First-principles data

GeSb2Te4, two-dimensional crystal, strained -1% along both in-plane axes by rSCAN (remark: doubtful) => electron affinity χ 4.03 eV
monoclinic K2Ge2Br3I3 (space group Cm) by PBE+D3(BJ) (remark: doubtful: it includes the strain energy of another functional's geometry) => formation energy -1.15 eV atom⁻¹
SnCaHf2O6 (space group Amm2), on the lattice of SnSrHf2O6 by HSE06@PBE => calculated E_g (direct) 4.382 eV
trigonal Ge2Sn9C (space group P3m1) by PET-MAD-S 1.6 (machine-learned potential) => lowest optical phonon frequency at Γ (imaginary shown as negative) -73.58 cm⁻¹
chromium chloride CrCl3, two-dimensional crystal, strained +1% along both in-plane axes by DFT (PBEsol) => magnetization M 0.75 μ_B/atom
trigonal Ti4W2CN (space group P-3m1) by rSCAN => near-Fermi-level density of states (DOS, window half-width ≈ 0.2 eV) 0.814 states/eV per atom
orthorhombic ruthenium cobalt palladium silicide RuCoPdSi6 (space group Imm2) by LAK => near-Fermi-level density of states (DOS, window half-width ≈ 0.2 eV) 0.177 states/eV per atom
monoclinic SbBO3 (space group P21/m) by MACE-MPA-0 (machine-learned potential) => formation energy -1.97 eV atom⁻¹
GaBPSb (space group R3m) by DFT (PBE) => cell volume per atom 19.1 Å3/atom
WMoO6 (space group P4mm), +1.6% uniaxial strain along [100], other dimensions held by DFT (PBE) => mean nearest-neighbor separation 1.822 angstrom, min. O–1NN distance 1.710 angstrom, longest O–neighbour distance in the first coordination sphere 1.919 angstrom
rhombohedral Ti4VCN4 (space group R3m) by DFT (r2SCAN) (remark: doubtful: it includes the strain energy of another functional's geometry) => formation energy -1.66 eV atom⁻¹
trigonal Zn4S3Se (space group P3m1), +2% [0001] uniaxial strain, lateral dimensions fixed by HSE06@PBE => calculated E_g (direct) 2.745 eV
orthorhombic Ga3PAs2 (space group Imm2), -0.75% axial strain in the [001] direction by PET-OMAD-S (machine-learned potential) => lowest optical phonon frequency at Γ (imaginary shown as negative) 70.49 cm⁻¹
rhombohedral barium beryllium telluride BaBeTe2 (space group R-3m) by DFT (PBEsol) (remark: without LO-TO splitting) => highest phonon wavenumber at q = 0 (without LO–TO splitting) 243 cm⁻¹
tetragonal zirconium titanium nitride ZrTi4N5 (space group I4/m), +2.4% axial strain in the [100] direction by PET-MAD-S 1.6 (machine-learned potential) => cell volume per atom 10.3 Å3/atom
monoclinic SnSSe (space group Cc), +1.6% axial strain in the [010] direction by DFT (PBE) => hole effective mass m_h* harmonically averaged over directions 0.974 m_0
orthorhombic In2BSb3 (space group Imm2), +2.4% axial strain in the [001] direction by DFT (PBEsol) => cell volume per atom 28.3 Å3/atom
orthorhombic lead titanium oxide PbTiO4 (space group Cmmm), under biaxial strain of +2.4% in the (001) plane by GLLB-SC => hole effective mass m_h* harmonically averaged over directions 1.861 m_0
orthorhombic gold fluoride AuF2 (space group Pbca) by DFT (LDA) (remark: doubtful) => cell volume per atom 13.8 Å3/atom
AuAgIn3 (space group C2) by DFT (PBEsol) => calculated density 9.564 g/cm³, mean nearest-neighbor separation 2.758 angstrom, a-axis lattice constant 6.034 angstrom, lattice constant b 12.85 angstrom, c 5.991 angstrom, lattice parameter β (conventional cell) 103.9 deg
trigonal niobium tungsten chromium nitride NbW3CrN5 (space group P3m1) by DFT (r2SCAN) => magnetization M 0.17 μ_B/atom
tetragonal strontium titanium tin oxide SrTi2SnO6 (space group P4/mmm) by WC => calculated E_g (direct) 1.636 eV
NiZnInP (space group P3m1) by SevenNet-0 (machine-learned potential) => cell volume per atom 17.9 Å3/atom
orthorhombic SnGeS2 (space group Pmn21) by DFT (LDA) (remark: doubtful) => electron band mass 0.24 m_0